Computed values

Crystal, Space group, System, Theory, Result, observed
NbWMo(001), Cmcm, d_slab = 4.6 Å, DFT (PBE), calculated band gap 0.0 eV, -
CoNiSi4, P4/mmm, "manganese atom occupying a nickel lattice site, substitution level 1/4", DFT (PBE), substitution energy 1.0 eV, -
ordered W0.5Mo0.5O3, P4mm, -, r2SCAN meta-GGA, lattice constant a 5.296 Å; lattice parameter c 4.014 Å, -
germanium, -, -, PBE+D3, electronic DOS in a window of about ±0.2 eV centered on the Fermi energy 0.016 states/eV per atom, -
aluminum monoxycarbide, P-6m2, -, r2SCAN meta-GGA, lattice constant a 3.443 Å; lattice parameter c 4.052 Å; theoretical density 3.272 g/cm3; avg. NN distance rNN 1.988 Å; smallest interatomic separation 1.988 Å, "Al2CO (wurtzite, P63mc): density 3.09 g/cm³ (X-ray density)"
HgZnSnSe2S2, C2, -, PET-OMAD-S (machine-learned potential), bulk modulus K 31 GPa, -
C2Si(11-20), P3m1, d_slab = 5.9 Å, r2SCAN meta-GGA, calculated smallest direct gap 0.712 eV, -
Pb2GeSiO8, Pmmm, -, MACE-MPA-0 (machine-learned potential), volume 12 Å^3/atom, -